DFT results

[r2SCAN meta-GGA] orthorhombic titanium silicide TiSi [Pnma], molybdenum diffusion by exchange with a vacancy, substituting for Ti, with an Ti vacancy partner, cell setting b < c < a: net atomic charge of Mo from Bader analysis, lowest-energy state = 0.27 e, local magnetic moment on Mo in the most stable configuration = 0 μB, ground-state relaxation volume = -4.8 Å³, minimum Mo-Si distance in the ground state = 2.53 Å, minimum Mo-Ti distance in the ground state = 3.20 Å
[r2SCAN meta-GGA] TiSi2 [Cmcm], Mo on Ti's site: Bader charge on Mo = 0.31 e, Mo magnetic moment = 0 μB, relaxation volume ΔV_rel = -1.2 Å³, d_min(Mo-Si) = 2.59 Å